DFT-HSE06 gives alpha-Bi2Sn2O7 in Cc a computed band-gap energy of 3.75 eV. When Bi2Sn2O7 (phase not stated) is measured, the optical gap is 2.75 eV (Tauc plot, hydrothermal powder, UV-vis diffuse reflectance).
DFT-r2SCAN predicts that CdSnP14 in Pnma has a Cd 4d orbital occupancy per atom of 10, an occupied Cd 4d band center relative to the valence band maximum of -8.58 eV, a Sn 5s orbital occupancy per atom of 1.8, an occupied Sn 5s band center relative to the valence band maximum of -5.39 eV, a Sn 5p orbital occupancy per atom of 2.0 and an occupied Sn 5p band center relative to the valence band maximum of -2.79 eV.
DFT-r2SCAN gives Sr2CoCuSn4 in Amm2 a 4d-projected local density of states at the Fermi level per eV per strontium atom of 0.37, a 3d-projected local density of states at the Fermi level per eV per cobalt atom of 0.63, a 3d-projected local density of states at the Fermi level per eV per copper atom of 0.14, a 5s-projected local density of states at the Fermi level per eV per tin atom of 0.042 and a 5p-projected local density of states at the Fermi level per eV per tin atom of 0.34.
DFT-r2SCAN gives CoRuIr in Imm2 a volume per atom of 12.9 Å³ per atom.
DFT-r2SCAN predicts that BaPd3Al2 in P6/mmm has an unscreened Drude plasma frequency ħω_p of 4.66 eV, a smallest principal Drude plasma energy ħω_p of 2.46 eV, an energy of the lowest-lying plasmon of 16.54 eV, a plasmonic figure of merit −ε′/ε″ at 633 nm of 0.79, a solar absorptance α_s (opaque) of 37 % and a daylight transmission at 10 nm thickness of 41 %.
r²SCAN+rVV10 gives LuInI6 in C2 a convex hull distance ΔE_hull of 12 meV atom⁻¹, a cohesive energy (E_coh) of 3.06 eV/atom, a crystal density of 5.43 g/cm^3 and an E_form (SOC) of -1.051 eV/atom.
r²SCAN+U gives SrV(PO4)2 in C2/m a modulus of rigidity of 52.6 GPa, a Young's modulus of 128 GPa, a Poisson's ratio (μ) of 0.22, a crystal density of 3.59 g/cm^3, a B of 67.7 GPa and a universal anisotropy of 0.72.
DFT-r2SCAN gives ScPdCuIn in F-43m a wavelength at the reflectance minimum of 440 nm and a reflectivity at the dip wavelength of 29 %.
r²SCAN+rVV10 gives CaHfBi2 in R-3m an ε″ (interband, 3 eV) of 12 and an ε″ (interband, 5 eV) of 8.5.
DFT-r2SCAN predicts that Sr2Ca(AsO4)2 in R-3m has a principal EFG component V_zz at the Sr site of -10.5 ×10²¹ V/m², an electric field gradient asymmetry η at the strontium nucleus of 0.00, an absolute value of eQV_zz/h at the strontium nucleus of 77.5 MHz, a maximum strontium nuclear quadrupole resonance (NQR) frequency of 12.9 MHz, a principal EFG component V_zz at the Ca site of -4.47 ×10²¹ V/m² and an electric field gradient asymmetry η at the calcium nucleus of 0.00.
DFT-r2SCAN predicts that MoRh6In in P4/mmm has an elastic tensor component C11 of 379 GPa, an elastic tensor component C12 of 183 GPa, an elastic tensor component C13 of 182 GPa, an elastic tensor component C33 of 350 GPa, an elastic tensor component C44 of 138 GPa and an elastic tensor component C66 of 171 GPa.
r²SCAN+U gives VB2O4 in C2/c a DOS effective mass m_d* of the conduction band of 7.6 m_e, an effective DOS N_c (T = 300 K) of 5.3e+20 cm⁻³, a ΔE to next CB (same spin) of 0.00 eV, an effective mass of a hole (m*_h) of 7.9 m_e, a hole DOS effective mass of 8.3 m_e and a hole effective density of states (Nv) at 300 K of 6e+20 cm⁻³.
DFT-r2SCAN gives KAg2BiF8 in P-1 a CBM effective mass of 16.00 m_e.
r²SCAN+rVV10 predicts that Ba2NpS4 in Pbam has an effective mass of holes in the a direction of 2.9 m_e and a hole eff. mass (c direction) of 34 m_e.
DFT-r2SCAN gives Ni12Sn3Si in P4/mmm a ρλ product along the least favorable axis of 67.9 ×10⁻¹⁶ Ω m² and a spin polarization of the current of 19 %.
DFT-r2SCAN predicts that CuSbF7 in Imma has a band gap pressure coefficient of -5.9 meV/GPa, a computed bandgap volume deformation potential α_V of 0.06 eV, a computed volume deformation potential of the minimum direct band gap of 0.14 eV, a d ln M/d ln V of -0.02 and a B of 9.3 GPa.